PbSnS2(10-10) in R-3m (film thickness 4.8 Å) was studied in DFT-PBE, where its ionisation energy equals 4.76 eV.
Within DFT-r2SCAN, the (11-20) surface of In2AlP2Sb in P-3m1 (3.8 Å film) is found to have an ionisation energy of 4.91 eV.